At the PET-OMAD-S (machine-learned potential) level, Rb6Cl5Br (Cmmm) shows a formation energy of -1.92 eV per atom.
According to PBE, monoclinic Ga3Ir2La2Sb3 (Cm) has a density of states within about 0.2 eV of the Fermi level of 0.356 states/eV per atom.
At the PBE level, Na3CoO3 (I-43m) (-0.75% uniaxial strain along [001]) shows a largest spin moment on one atom of 2.669 μB, an energy relative to the unstrained cell of 0.182 meV/atom and a uniaxial stress, positive in tension of -0.383 GPa.
At the PET-OMat-S (machine-learned potential) level, orthorhombic CGeSnTa (Pmm2) (remark: doubtful: it relaxed to a cell whose proportions differ from the given one's by over 8%) shows a lowest optical phonon at the zone centre (negative if imaginary) of 34.04 cm⁻¹.
According to PBE, orthorhombic In2N3Sc (Cmc21) (uniaxial strain ∥ [001]: +0.5%) has an energy relative to the unstrained cell of 0.108 meV/atom and a uniaxial stress, positive in tension of 0.613 GPa.
At the rigid-ion Morse (force field) level, monoclinic GeO7Sc2Si (Cm) ((001) in-plane biaxial strain of -1.6%) shows an energy relative to the unstrained cell of 4.173 meV/atom and a mean in-plane stress, positive in tension of -3.510 GPa.
At the PBE level, SrMgSe2 (R-3m) (+0.75% biaxial strain in the (0001) plane) shows a volume of 26.1 Å³ per atom.
At the PET-OMat-S (machine-learned potential) level, cubic MnRh (Pm-3m) shows a bulk modulus of 145 GPa.
At the HSE06@PBE level, rutile GeO2 (at a pressure of 12 GPa) shows a calculated band gap of 4.08 eV. As measured, GeO2 (rutile, P42/mnm) at ambient pressure has a band gap of 4.68 eV.
According to PBEsol, Li4Mg (C2/m) (+1.5% biaxial strain in the (001) plane) has a lattice constant a of 14.17 Å, a lattice constant b of 5.005 Å, a lattice constant c of 2.963 Å, a density of 0.840 g/cm³, a mean distance to the nearest neighbour of 2.888 Å and a shortest distance from Li to its first shell of neighbours of 2.817 Å.
According to PBE, orthorhombic CdPbSeTe (Pmm2) has a volume of 38.5 Å³ per atom.
At the PBE level, monoclinic CdCo2O3 (C2/m) ((001) in-plane biaxial strain of -1%) shows a longest distance from Cd to its first shell of neighbours of 2.386 Å and a strain normal to the (001) plane of 1.255 %.
According to r2SCAN, tetragonal MoO7Sr3Zr (I4mm) (remark: doubtful) has a largest spin moment on one atom of 1.398 μB.
At the r2SCAN level, cubic B12Th (Fm-3m) shows a volume of 8.4 Å³ per atom.
According to PET-OMAD-S (machine-learned potential), rhombohedral BaO6SrTi2 (R3m) (+2% biaxial (0001) strain at constant perpendicular cell length) has an energy relative to the unstrained cell of 9.811 meV/atom and a mean in-plane stress, positive in tension of 6.128 GPa.
According to r2SCAN, orthorhombic S3SeSn2 (Imm2) (remark: doubtful) has a hole mass (harmonic mean over directions) of 0.643 m_e.
According to rSCAN, AuBi3 (P4/mmm) (remark: doubtful) has a mean Fermi velocity of 11.49 10⁵ m/s.
At the TPSS level, a nanosheet of S6Sn2Ti (under an in-plane biaxial strain of +0.75%) shows an ionization energy of 6.59 eV.
According to WC, hexagonal Mo3ReS8 (P-6m2) (remark: doubtful) has a largest spin moment on one atom of 0.000 μB.
At the HSE06@PBE level, Na2Si2Se5 (Cmcm) (-0.75% biaxial strain in the (100) plane) shows a calculated band gap of 3.49 eV.
At the PBEsol level, tetragonal MoSe6W (P4/mmm) (remark: doubtful) shows a density of states within about 0.2 eV of the Fermi level of 0.694 states/eV per atom.
At the PBEsol level, trigonal Al2InN3 (P-3m1) shows a shear modulus (Hill average) of 154.0 GPa, a Young's modulus (Hill average) of 377.3 GPa, an elastic constant C11 of 459.4 GPa, an elastic constant C12 of 133.5 GPa and an elastic constant C13 of 85.48 GPa.
According to PBE, cubic perovskite F3KNi ((001) in-plane biaxial strain of +1.6%) (remark: doubtful) has an energy relative to the unstrained cell of 2.506 meV/atom and a mean in-plane stress, positive in tension of 2.193 GPa.
According to GLLB-SC, PbNb2O6 (R3) has an electron effective mass of 4.50 electron masses.